We ran r2SCAN+rVV10 on the reaction Si-N-H* + Ti(NMe2)4 → Si-N-Ti(NMe2)3* + HNMe2 (next cycle's ligand exchange; following N-H* + SiCl4 → N-SiCl3* + HCl and then N-SiCl3* + NH3 → N-SiCl2(NH2)* + HCl and then N-SiCl2(NH2)* + NH3 → N-SiCl(NH2)2* + HCl and then N-SiCl(NH2)2* + NH3 → N-Si(NH2)3* + HCl; the grafted Si is bonded to one NH of the surface) on β-Si<sub>3</sub>N<sub>4</sub>(0001) with NH<sub>2</sub> at 6.0 × 10¹⁴ cm⁻² and NH at 6.0 × 10¹⁴ cm⁻² (in-plane supercell area of 1.50 nm²) (remark: this method missed its lab check on barriers; includes a rearrangement after desorption) and found that its overall barrier (largest rise from any state to a later one, desorption included) is 0.65 eV. We ran RPBE on rescaled rev-vdW-DF2 geometries on near-surface outward diffusion of atomic H in the Si-terminated TaSi<sub>2</sub>(10-12) slab (9.8 H/nm² adlayer (10 per cell), initial state: weakest-bound atom at its most stable site up to 2.15 Å deep, final state: at its most stable surface site, others adsorbed throughout) (remark: not checked against measurements; metastable, as a structure with another adatom moved lies lower) and found that its overall barrier (without zero-point energy) is 0.23 eV. We ran RPBE//r2SCAN+rVV10 on the reaction O-H* + SnMe(NMe2)3 → O-SnMe(NMe2)2* + HNMe2 (first ligand exchange) on hydroxylated beta-Ga<sub>2</sub>O<sub>3</sub> (010) surface with 5.8 terminal and 5.8 bridging OH groups per square nanometre (A = 1.37 nm² per surface cell) (remark: r2SCAN+rVV10 missed its lab check on barriers; a barrierless path may exist; the path ends above the lowest product, and the step's own rise may be far lower) and found that its overall barrier (largest rise from any state to a later one, desorption included) is 1.57 eV. We ran RPBE//r2SCAN+rVV10 on the ligand transfer F* + HCl → Cl* + HF, which hands Cl to the added Hf atom (originally bonded to 6 F) on (100) surface of HfF<sub>4</sub> with one extra HfF<sub>4</sub> unit (surface area of 1.52 nm² per cell) (remark: r2SCAN+rVV10 missed its lab check on barriers; a more strongly bound state lies off this path) and found that its overall barrier (largest rise from any state to a later one, desorption included) is 0.43 eV. We ran RPBE on rescaled rev-vdW-DF2 geometries on O diffusion into the Al-terminated NiAl(100) surface (O coverage 1.5 atoms/nm², from the most stable surface site to the most stable subsurface site up to 2.15 Å deep) (remark: not checked against measurements; run without spin, though it may be magnetic) and found that its overall barrier (without zero-point energy) is 3.46 eV. When the etch step *TaBr + *Br → TaBr2(g) (the Ta is an adatom, and takes Br from the terrace) on Ta(110) at a terrace loading of 3.3 Br/nm² (surface area of 1.23 nm² per cell) is calculated with rev-vdW-DF2//r2SCAN+rVV10 (remark: not checked against measurements; its electronic state is in doubt; the open-shell product is less sure; the saddle may be that of another motion), the overall barrier (largest rise from any state to a later one, desorption included) is 5.79 eV. When inward diffusion of F at the Al-terminated Al3Ti(110) surface (the most weakly bound atom of an adsorbed layer of 5.7 F atoms/nm² (4 per cell), with the others left on the surface, from its most stable site on the surface to that up to 2.15 Å deep) is calculated with RPBE on rescaled rev-vdW-DF2 geometries (remark: not checked against measurements; a lower route may have been missed), the overall barrier (without zero-point energy) is 2.92 eV. We ran ωB97M-V//r2SCAN+rVV10 on the reaction OH* + H2S → SH* + H2O (surface group's replacement) on hydroxylated hexagonal La2O3(0001), with 10.0 OH per nm² (1.20 nm² cell) (remark: not checked against measurements; no saddle was found; the barrier from the intact adsorbed state is unknown; the product isn't quite the equation's) and found that its overall barrier (largest rise from any state to a later one, desorption included) is 0.24 eV. We ran RPBE//r2SCAN+rVV10 on the ligand transfer F* + AlCl(CH3)2 → CH3* + AlFCl(CH3), which hands CH3 to a top Sc atom (originally bonded to 5 F; already with 2 CH3 in place of as many F) on ScF<sub>3</sub>(100) at its fivefold site (surface area of 1.62 nm² per cell) (remark: r2SCAN+rVV10 missed its lab check on barriers; a lower path may exist; other bonds change too; the product has a lower form) and found that its overall barrier (largest rise from any state to a later one, desorption included) is 2.78 eV. We ran r2SCAN+rVV10 on the reaction O-H* + VOCl3 → O-VOCl2* + HCl (first ligand exchange) on hydroxylated monoclinic HfO<sub>2</sub>(-111) with 2.3 terminal and 2.3 bridging OH/nm² (A = 1.31 nm² per surface cell) (remark: this method missed its lab check on barriers; a lower path may exist; the path ends above the lowest product, and the step's own rise may be far lower; the products lie above the transition state; the saddle covers only part of the step; the saddle may be that of another motion) and found that its overall barrier (largest rise from any state to a later one, desorption included) is 0.62 eV. We ran HSE06-D3(BJ)//r2SCAN+rVV10 on the ligand transfer F* + HCOOH → HCOO* + HF, which hands HCOO to a top Zr atom (originally bonded to 6 F) on β-ZrF4(-111) (1.80 nm² cell) (remark: r2SCAN+rVV10 missed its lab check on barriers; the barrier may be largely the molecule's release from another site; the product has a lower form; the saddle may be that of another motion) and found that its overall barrier (largest rise from any state to a later one, desorption included) is 1.71 eV. We ran RPBE on rescaled rev-vdW-DF2 geometries on outward diffusion of O at the stepped Rh(211) surface (the most weakly bound atom of an adsorbed layer of 9.9 O atoms/nm² (7 per cell), with the others left on the surface, from its most stable site up to 2.15 Å deep to that on the surface) (remark: not checked against measurements; metastable, as a structure with another adatom moved lies lower; the saddle leads to a state with another adatom moved) and found that its overall barrier (without zero-point energy) is 0.01 eV. We ran RPBE on rescaled rev-vdW-DF2 geometries on migration of the O atom deeper into Ru at its (10-11) surface (O coverage 1.5 atoms/nm², from the most stable surface site to the most stable subsurface site up to 2.15 Å deep) (remark: the same calculation in rev-vdW-DF2 missed its lab check) and found that its overall barrier (without zero-point energy) is 3.28 eV. We ran RPBE on rescaled rev-vdW-DF2 geometries on H out-diffusion at the ferromagnetic Co(0001) surface (10.5 H/nm² adlayer (5 per cell), initial state: weakest-bound atom at its most stable site up to 2.15 Å deep, final state: at its most stable surface site, others adsorbed throughout) (remark: not checked against measurements) and found that its overall barrier (without zero-point energy) is 0.16 eV. When the etch step *In + *OH + HF(g) + H2O(g) → *In-F + H2O(g) + H2O(g) (HF turning OH into H2O, with H2O as the proton's relay) on hydroxylated c-In<sub>2</sub>O<sub>3</sub>(111) (bixbyite) with 3.4 bridging OH per nm² (simulation cell of 1.78 nm²) is calculated with RPBE//r2SCAN+rVV10 (remark: not checked against measurements; a higher saddle may lie on the way; includes a rearrangement after desorption; no saddle was found; the barrier from the intact adsorbed state is unknown), the overall barrier (largest rise from any state to a later one, desorption included) is 0.70 eV. We ran r2SCAN+rVV10 on rescaled rev-vdW-DF2 geometries on near-surface outward diffusion of atomic C in the Sc-terminated ScSi(010) slab (lattice axes ordered c < a < b, 1.7 C/nm², outward from the preferred site in the top 2.15 Å to the preferred surface site) (remark: not checked against measurements; a host atom moved far off its site; run without spin, though it may be magnetic) and found that its overall barrier (without zero-point energy) is 1.34 eV. When the reaction O-Ti(NMe2)3* → O-Ti(NMe2)(NMeCH2)* + HNMe2 (hydrogen transfer between ligands; following O-H* + Ti(NMe2)4 → O-Ti(NMe2)3* + HNMe2; the grafted Ti is bonded to one O of the surface) on hydroxylated anatase TiO<sub>2</sub>(001) with 4.7×10¹⁴ cm⁻² terminal OH groups (A = 1.28 nm² per surface cell) is calculated with RPBE//r2SCAN+rVV10 (remark: not checked against measurements; the path ends above the lowest product, and the step's own rise may be far lower; the starting surface has a lower form), the overall barrier (largest rise from any state to a later one, desorption included) is 1.62 eV. We ran ωB97M-V//r2SCAN+rVV10 on the ligand transfer F* + PCl3 → Cl* + PFCl2, which hands Cl to a top Li atom (originally bonded to 5 F) on LiF(100) slab (surface area of 1.18 nm² per cell) (remark: r2SCAN+rVV10 missed its lab check on barriers; the product has a lower form; the products lie above the transition state; the saddle covers only part of the step) and found that its overall barrier (largest rise from any state to a later one, desorption included) is 1.99 eV. We ran RPBE on rescaled rev-vdW-DF2 geometries on outward diffusion of P at the Si-terminated C54-TiSi2(111) surface (axes a < b < c, 1.5 P atoms/nm², from its most stable site up to 2.15 Å deep to that on the surface) (remark: not checked against measurements; the clean surface is partly reconstructed; a host atom moved far off its site; metastable, as a structure with a displaced host atom lies over 1 eV lower; the saddle leads to a state with a displaced host atom) and found that its overall barrier (without zero-point energy) is 0.62 eV. When migration of the F atom deeper into Mo at its (111) surface (F coverage 1.9 atoms/nm², from the most stable surface site to the most stable subsurface site up to 2.15 Å deep) is calculated with r2SCAN+rVV10 on rescaled rev-vdW-DF2 geometries (remark: not checked against measurements), the overall barrier (without zero-point energy) is 6.02 eV. When the ligand transfer F* + Al(C2H5)3 → C2H5* + AlF(C2H5)2, which hands C2H5 to a top Si atom (originally bonded to 3 O and 1 F) on amorphous SiO2 with 4.1 F per nm² (1.45 nm² cell) is calculated with ωB97M-V//r2SCAN+rVV10 with a CCSD(T) cluster correction (remark: r2SCAN+rVV10 missed its lab check on barriers; a higher saddle may lie on the way; a more strongly bound state lies off this path; one patch of a glass that a learned potential made; the surface is metastable, as it has a lower form), the overall barrier (largest rise from any state to a later one, desorption included) is 1.08 eV. We ran RPBE//r2SCAN+rVV10 on the ligand transfer Cl* + Sn(acac)2 → acac* + SnCl(acac), which hands acac to a top Cu atom (originally bonded to 3 Cl) on CuCl(110) slab (surface area of 1.60 nm² per cell) (remark: r2SCAN+rVV10 missed its lab check on barriers; a higher saddle may lie on the way; a lower path may exist; the product has a lower form; the saddle may be that of another motion; the whole slab distorted, so it may not be the real surface) and found that its overall barrier (largest rise from any state to a later one, desorption included) is 1.58 eV. When inward diffusive transport of O at the mixed Ni–Si termination of NiSi(010) (cell convention b < a < c, O, 1.7 nm⁻², most stable site with depth d ≤ 2.15 Å → most stable site with 2.15 Å ≤ d ≤ 4.3 Å) is calculated with RPBE on rescaled rev-vdW-DF2 geometries (remark: not checked against measurements; the saddle leads to a state with a displaced host atom), the overall barrier (without zero-point energy) is 0.60 eV. When the etch step *Al + *OH + HCl(g) + H2O(g) → *Al-Cl + H2O(g) + H2O(g) (HCl turning OH into H2O, with H2O as the proton's relay) on hydroxylated alpha-phase Al<sub>2</sub>O<sub>3</sub>(1-102) carrying 4.1 on-top OH and 4.1 bridging OH per nm² (simulation cell of 1.22 nm²) is calculated with rev-vdW-DF2//r2SCAN+rVV10 (remark: not checked against measurements; a better way to the gas may need less; no saddle was found; the barrier from the intact adsorbed state is unknown; the path is probably at a poor site), the overall barrier (largest rise from any state to a later one, desorption included) is 2.04 eV. We ran RPBE on rescaled rev-vdW-DF2 geometries on inward diffusion of B at the Si-terminated MnP-type RhSi(011) surface (axes b < a < c, 1.3 B atoms/nm², from its most stable site on the surface to that up to 2.15 Å deep) (remark: not checked against measurements) and found that its overall barrier (without zero-point energy) is 0.58 eV. When the etch step (*Ge)GeF3 + F(g) → *Ge• + GeF4(g) (F• breaking the last Ge-Ge back bond; once the site has reacted with 2 F2) on F-terminated Ge(110) with one F per top-layer Ge atom (surface area of 1.36 nm² per cell) is calculated with rev-vdW-DF2//r2SCAN+rVV10 (remark: r2SCAN+rVV10 missed its lab check on barriers; no saddle was found; other bonds change too; semilocal DFT tends to lower or remove radicals' barriers), the overall barrier (largest rise from any state to a later one, desorption included) is 0.36 eV. When O diffusing outward at the Pd(111) surface (weakest-bound O_ads of 6 per cell (10.1 atoms nm⁻²), starting 2.15–4.3 Å below the surface and ending in the first 2.15 Å below it, both at minimum-energy sites, coadsorbates staying on the surface) is calculated with rev-vdW-DF2 (remark: not checked against measurements; the saddle leads to a state with another adatom moved), the overall barrier (without zero-point energy) is 0.63 eV, the zero-point correction to the barrier is -0.03 eV and the rate prefactor (300 °C) is 8.1e+12 s⁻¹. We ran RPBE//r2SCAN+rVV10 on the ligand transfer F* + TiCl4 → Cl* + TiFCl3, which hands Cl to a top Zr atom (originally bonded to 5 F and 3 O; already with 2 Cl in place of as many F) on fluorinated monoclinic ZrO2(-111), with 18.0 F per nm² (1.33 nm² cell) (remark: r2SCAN+rVV10 missed its lab check on barriers; a lower path may exist; other bonds change too; the ligand ends on another atom; the saddle covers only part of the step; the starting surface has a lower form; the surface is metastable, as it has a lower form) and found that its overall barrier (largest rise from any state to a later one, desorption included) is 1.38 eV. We ran rev-vdW-DF2 on diffusion of subsurface O toward the Al/Rh-terminated RhAl(110) surface (1.3 at./nm² of O, subsurface-to-surface migration between the most stable sites, starting depth up to 2.15 Å) (remark: not checked against measurements) and found that its overall barrier (without zero-point energy) is 0.06 eV, its zero-point correction to the barrier is -0.01 eV and its rate prefactor (300 °C) is 2.7e+12 s⁻¹. When the ligand transfer F* + Hhfac → hfac* + HF, which hands hfac to a top Sn atom (originally bonded to 6 F) on SnF4(001) (1.65 nm² cell) is calculated with RPBE//r2SCAN+rVV10 (remark: r2SCAN+rVV10 missed its lab check on barriers; a higher saddle may lie on the way; a more strongly bound state lies off this path), the overall barrier (largest rise from any state to a later one, desorption included) is 1.18 eV. We ran rev-vdW-DF2//r2SCAN+rVV10 on the reaction O-H* + Hf(NMe2)4 → O-Hf(NMe2)3* + HNMe2 (first ligand exchange) on hydroxylated rutile SnO<sub>2</sub>(110) with 4.7 terminal and 4.7 bridging OH groups per nm² (A = 1.29 nm² per surface cell) (remark: r2SCAN+rVV10 missed its lab check on barriers; charge probably enters the slab's conduction band, so it's sensitive to the k-mesh and method; no saddle was found; sensitive to the slab's thickness) and found that its overall barrier (largest rise from any state to a later one, desorption included) is 0.26 eV. We ran RPBE on rescaled rev-vdW-DF2 geometries on P diffusion into the Si-terminated PtSi(011) surface (b < a < c, P coverage 1.3 nm⁻², from the lowest-energy adsorption site to the lowest-energy site at depth ≤ 2.37 Å) (remark: not checked against measurements; the saddle leads to a state with a displaced host atom) and found that its overall barrier (without zero-point energy) is 2.81 eV.